With r2SCAN, we obtain for LaPd<sub>2</sub>AlSn [P4/nmm] a states at Fermi level with spin-orbit coupling of 0.58 per eV per atom.